r²SCAN on HSE06 geometries run on cubic yttrium(III) oxide, hafnium incorporated on the yttrium sublattice, charge 0, spin 1/2, on the Y site with 6 O at a mean 2.28 Å, about C1 symmetry, nucleus: Y with 6 O at 2.24 to 2.38 Å, 3.82 Å from the atom with the most spin (remark: hardly checked against measurements for such a metal; the orbital term is left out, and may be large; the isotropic part lacks core polarization) finished: ⁸⁹Y Fermi contact coupling a_iso = -28.3 MHz, axial component b of the ⁸⁹Y hyperfine tensor (where A∥ = a + 2b) = -3.48 MHz